Computed values

Crystal & Space group & experiment & Functional & Remark & Formation energy per atom [eV atom⁻¹] \\
\hline
tin disulfide & Fd-3m & SnS2 (P-3m1): formation enthalpy -167 kJ/mol (298 K) & PBE+D3(BJ) & - & -0.52 \\
VK2F5 & C2/m & - & PBE+U & - & -3.21 \\
W4BSe & I-4m2 & - & GGA-PBE & - & 0.81 \\
Ge4Se3S & Pc & - & LDA & - & -0.26 \\
calcium fluoride & Fm-3m & formation enthalpy -1220 kJ/mol, or -4.215 eV/atom (298 K) & r²SCAN & doubtful: it includes the strain energy of another functional's geometry & -4.26 \\
LiBOTe & Pmm2 & - & GGA-PBEsol & - & -0.73 \\
Rb6SbPTe8 & Amm2 & - & rSCAN & doubtful: it includes the strain energy of another functional's geometry & -0.76 \\
HfMnF6 & Fm-3m & - & GGA-PBE & - & -3.31 \\
MoWN2 & R3 & - & MACE-MPA-0 (machine-learned potential) & - & -0.30 \\
AlInTi4C2 & P-6m2 & - & GGA-PBE & - & -0.73 \\
Li8SnO6 & P63cm & - & GGA-PBE & doubtful: it includes the strain energy of another functional's geometry & -1.76 \\
ScAl3N4 & P-43m & - & GGA-PBE & - & -1.37 \\
SiSnGe2O8 & Cmmm & - & SevenNet-0 (machine-learned potential) & - & -1.85 \\
zinc silicon nitride & P3m1 & - & LDA & doubtful: it includes the strain energy of another functional's geometry & -0.82 \\
NbTiN2 & P-6m2 & - & vdW-DF-C09 & - & -1.82 \\
Fe2KAs2 & I4/mmm & - & GGA-PBEsol & doubtful: it includes the strain energy of another functional's geometry & -0.29 \\
PdPt3GeSi3 & Pm & - & GGA-PBE & - & -0.59 \\
InAgAu2 & P-6m2 & - & PBE+D3(BJ) & - & 0.01 \\
Pd3YB & Pm-3m & - & LDA & - & -0.64 \\
ZrHfMg2O6 & P4/mmm & - & GGA-PBEsol & - & -2.66 \\
Al2AsSb & Ima2 & - & LAK & doubtful: it includes the strain energy of another functional's geometry & -0.36 \\
AgCu3Mn2F12 & Cmmm & - & PBE+U & - & -2.15 \\
PtAuAg2Zn4 & Pmmm & - & PET-OMat-S (machine-learned potential) & doubtful: it relaxed to a cell whose proportions differ from the given one's by over 8% & -0.22 \\
InSc4YN6 & C2/m & - & LAK & doubtful: it includes the strain energy of another functional's geometry & -1.67 \\
Ni2LaSi2 & I4/mmm & - & PET-OMat-S (machine-learned potential) & - & -0.78 \\
Pb3ZrTi2O9 & P4mm & - & LAK & doubtful: it includes the strain energy of another functional's geometry & -2.71 \\
CuMgSe2 & P3m1 & - & PET-MAD-S 1.6 (machine-learned potential) & - & -0.73 \\
PbCs2F6 & Fm-3m & - & PBE+D3 & - & -2.59 \\
Sn2ZrS6 & P-3m1 & - & LDA & - & -0.99 \\
VSiC2 & Pm & - & GGA-PBEsol & doubtful: it includes the strain energy of another functional's geometry & 0.10 \\
A15 IrV3 & - & - & LAK & - & -0.62 \\
ZrSr2GeO6 & Amm2 & - & GGA-PBEsol & - & -2.82 \\